Calculated properties

Pd_Si-H_i in diamond cubic Si (charge 0, spin 1/2, about C1 symmetry, nucleus: Pd with 1 H at 1.66 Å and 4 Si at 2.33 to 2.44 Å, part of the defect, 2.41 Å from the atom with the most spin) was studied in HSE06 (remark: transition-metal guests' couplings missed their lab check; the orbital term is left out, and may be large), where its axial ¹⁰⁵Pd hyperfine coupling b (A∥ = a + 2b) equals -23.0 MHz. C2H6 adsorbed on Si-CH3-terminated a-SiO2 (4.1 Si-CH3 nm⁻²) (molecular adsorption, coverage 0.69 nm⁻²) was studied in HSE06-D3//r²SCAN+rVV10 (remark: not checked against measurements; one small patch, and a learned potential made the glass), where its adsorption energy (negative if bound) equals -0.38 eV. Within PBEsol (partly with r²SCAN force constants) + T-matrix and Boltzmann transport, interstitial Si in zinc-blende GaP (space group F-43m) (charge +2, no free-carrier scattering, 1e20 defects/cm³, 300 K, relaxation-time approximation) (remark: the same calculation in r2SCAN missed its lab check on dopants that give free carriers; the defect's scattering is probably a little low; from a small supercell, whose images affect the defect strongly) is found to have a phonon frequency (below which 50% of the heat is carried) of 1.6 THz and a phonon mean free path (below which 50% of the heat is carried) of 740 nm. The reaction BuSH → SBu* + H* (by S-H scission; BuSH = butanethiol) on bare amorphous HfO2 (1.19 nm² cell, gas at 10 Pa) was studied in transition-state theory on optB88-vdW//r²SCAN+rVV10 (remark: r2SCAN+rVV10 missed its lab check on sticking probabilities; no saddle was found; one patch of a glass that a learned potential made), where its log10 of the forward rate per site in s⁻¹, ignoring the reverse reaction (250 °C) equals 4.4. Within harmonic transition-state theory on optB88-vdW//rev-vdW-DF2, the dissociation of Mo(HF)NF3* into MoNF3* and HF* on Mo/N-terminated β-Mo2N(001) (remark: the same calculation in rev-vdW-DF2 missed its lab check on barriers) is found to have a log10 of the forward rate constant in s⁻¹ (200 °C) of 10.5, a log10 of the forward rate constant in s⁻¹ (300 °C) of 11.0 and a log10 of the forward rate constant in s⁻¹ (400 °C) of 11.3. An O atom (bonded to 2 In and 1 Ga; to 2 In, 1 Ga and 1 Zn without the defect; 3.19 Å from the defect) at an O vacancy holding one H (charge +1; as H on metal; the missing O was bonded to 1 In, 1 Ga and 1 Zn; nearest metals Zn at 1.7 Å, In at 2.1 Å, Ga at 2.5 Å, Ga at 3.0 Å and Zn at 3.6 Å) in amorphous mixed oxide of indium, gallium and zinc in the atomic proportions 2:1:1 was studied in r2SCAN (remark: not checked against measurements; a learned potential made the glass; includes a lasting rearrangement of the glass; without the cell's charged background, about 0.2 eV higher per unit of positive charge; with the core hole its sign may differ), where its initial-state O 1s binding-energy shift (relative to its element's mean in the defect-free film) equals 0.22 eV and its initial-state O 1s binding-energy shift (relative to the same atom without the defect) equals -0.07 eV. MoCl5 adsorbed on a full inhibitor layer of trimethylamine (bound by NMe3 → C3H8N* + ½ H2; 3.3 per nm²) on bare molybdenum(110) (surface cell area 1.54 nm²) was studied in r²SCAN+rVV10 (remark: not checked against measurements; the inhibitors move aside, over an unknown barrier), where its molecular adsorption energy (negative if bound) equals -4.48 eV. Within r²SCAN+rVV10, ZrO2:Sr (Pca2₁, 3.12% cation-site substitution, 1.56% of O sites vacant for charge balance) ((111) film, biaxial strain ε = -3%, one quasi-random cation arrangement in a Zr31SrO63 cell) is found to have a mean Bader charge of Sr of 1.58 e, a mean Bader charge of Zr of 2.68 e and a mean Bader charge of O of -1.34 e. Within ωB97M-V//ωB97X-D3(BJ), the reaction Sb(SH)(g) + e⁻ → Sb(g) + SH⁺(g) + 2e⁻ (remark: not checked against measurements) is found to have a thermochemical threshold energy at 0 K of 12.78 eV. The reaction [C6H6N]* + Ru(PhEt)(Et-chd) → [C6H6N]Ru(PhEt)* + Et-chd (Ru(PhEt)(Et-chd) = (1-ethyl-1,4-cyclohexadiene)(ethylbenzene)ruthenium) at a full inhibitor layer of aniline (bound by aniline → C6H6N* + ½ H2; 4.5 per nm²), less one molecule per cell, on TiN(100) (clean surface) (A = 1.78 nm², P = 10 Pa) was studied in transition-state theory on optB88-vdW//r²SCAN+rVV10 (remark: not checked against measurements; from a constrained structure, not a true saddle; with estimated vibrations), where its log10 of the reverse rate constant in s⁻¹ (250 °C) equals 2.8 and its log10 of the reaction probability per collision (250 °C) equals -18.8. Within harmonic transition-state theory on r²SCAN+rVV10//rev-vdW-DF2, the splitting of surface-bound HCHO into surface-bound HCO and one hydrogen adatom on the nickel/silicon-terminated (010) face of NiSi (b the shortest axis, c the longest) (remark: the same calculation in rev-vdW-DF2 missed its lab check on barriers) is found to have a log10 of the forward rate constant in s⁻¹ (200 °C) of 4.3, a log10 of the forward rate constant in s⁻¹ (300 °C) of 5.8, a log10 of the forward rate constant in s⁻¹ (400 °C) of 6.8, a log10 of the backward rate constant in s⁻¹ (300 °C, per site at unit coverages) of 7.2 and a log10 of the reaction probability per collision from the gas (300 °C) of 0.0. V_Al in α-Al2O3 (charge state -2, total spin 1/2, approximate point group C1) was studied in PBEsol on HSE06 geometries, where its net spin on all the Al atoms equals -0.01 electrons and its net spin on all the O atoms equals 1.01 electrons. AlClI3* on Al/Sc-terminated Al3Sc(111) was studied in rev-vdW-DF2 (remark: some starts fell apart, so it may be short-lived), where its shortest bond from adsorbate I to surface Sc equals 3.09 Å, its Al-Cl bond length within the adsorbate equals 2.11 Å and its Al-I bond length within the adsorbate equals 2.62 Å. silicon-doped monoclinic Hf0.5Zr0.5O2, S.G. P21/c, 3.12% cation-site doping, 1.56% of O sites vacant and uncompensated (zero stress, one Zr16Hf15SiO63 special quasirandom structure (SQS)) was studied in PBEsol (remark: not checked against measurements), where its shortest edge of the pseudocubic cell equals 5.090 Å, its middle edge of the pseudocubic cell equals 5.173 Å and its longest edge of the pseudocubic cell equals 5.285 Å. 1/3[-12-10](10-10) slip in CdS (space group P63mc) (2.35 Å between the planes across the cut, both in-plane directions elongated by 2%) was studied in HSE06 on r²SCAN geometries (remark: not checked against measurements), where its unstable stacking fault energy (also relaxed sideways) equals 619 mJ/m². the gas-phase dissociative electron attachment e⁻ + AlMeI2 → AlI2⁻ + CH3 was studied in PBE0-D3(BJ)//ωB97X-D3(BJ) (remark: not checked against measurements), where its thermochemical threshold energy at 0 K equals 0.73 eV. the gas-phase dissociative electron attachment e⁻ + La(iPrCp)2 → La(iPrCp) + iPrCp⁻ was studied in PBE0-D3(BJ)//ωB97X-D3(BJ) (remark: not checked against measurements; a ground state's spin is unsure), where its thermochemical threshold energy at 0 K equals 2.52 eV. Ni6MgSi6 (space group P6/mmm) (DFT-r2SCAN optimised crystal structure) was studied in PBEsol + Boltzmann transport with a constant relaxation time (remark: the same calculation in r2SCAN missed its lab check on Hall coefficients for a constant mean free path; a component's sign depends on the scattering that is assumed; so anisotropic that a polycrystal's value can lie far from the mean), where its ordinary weak-field Hall coefficient at 295 K (negative if electron-like) (field along a) equals -1.83 ×10⁻¹⁰ m³/C, its ordinary weak-field Hall coefficient at 295 K (negative if electron-like) (field along c) equals 0.390 ×10⁻¹⁰ m³/C and its ordinary weak-field Hall coefficient at 295 K (negative if electron-like) (averaged over directions) equals -1.09 ×10⁻¹⁰ m³/C. Within PBEsol ΔSCF on r²SCAN+rVV10 geometries, a surface Ti atom (bonded to 5 O, and to N of the adsorbate; 1.4 Å below the adsorbate-free surface's top heavy atom) beside reacted Hf(NMe2)4 (turned into C8H25HfN4 (with H from the slab, on O and Ti)) on hydroxylated (001) face of anatase-phase TiO2 bearing 4.7 terminal OH groups per square nanometer (surface concentration Γ = 0.78 nm⁻²) (remark: its lab check passed, but had no case like this; the real surface's full reconstruction is left out; other products may be lower; less sure, as electrons probably drifted into a level that the hole pulls down; less sure for a transition metal in a compound) is found to have a core-level Ti 2p3/2 binding-energy shift (relative to the substrate's own line) of -0.29 eV. Within r2SCAN, the bound Cl–vacancy pair, with the vacancy on the Rh site, in AlRh (space group Pm-3m) (Cl adjacent to 8 Al and 5 Rh) (remark: not checked against measurements; the small cell strains the interstitial, raising its energy) is found to have a binding energy of interstitial Cl to the vacancy (positive if they attract, without zero-point energy) of 4.34 eV and a binding energy of interstitial Cl to the vacancy (positive if they attract, with zero-point energy) of 4.38 eV. the gas-phase reaction CBr → C + Br was studied in ωB97M(2)//PBE0-D3(BJ), where its bond dissociation enthalpy at 298 K equals 323.0 kJ/mol. Within PBEsol, P21/c-phase ZrO2 doped with yttrium (6.25% of cations), with oxygen vacancies on 1.56% of oxygen sites for charge compensation and on another 3.12% without compensation (zero stress, one Zr30Y2O61 special quasirandom structure (SQS)) (remark: not checked against measurements) is found to have a calculated band gap (counting any defect levels) of 1.20 eV. Ta on Ni's site in Ni (space group Fm-3m) was studied in RPBE (remark: this method missed its lab check), where its isotropic principal value of the elastic dipole (positive if it expands the crystal) equals 7.2 eV. Within HSE06-D3(BJ)//r²SCAN+rVV10, the reaction N-H* + Hf(NO3)4 → N-Hf(NO3)3* + HNO3 on amorphous Si3N4 surface with 4.3 NH2 nm⁻² and 4.3 NH nm⁻² (surface cell area 1.16 nm²) (remark: not checked against measurements; its edge-sharing tetrahedra may be unusually reactive; one patch of a glass that a learned potential made; the slab has a lower form) is found to have a reaction energy (from the separated reactants to the adsorbed products) of -0.88 eV, a reaction energy (from the separated reactants to the separated products) of -0.47 eV and a desorption energy of the gaseous product of 0.42 eV.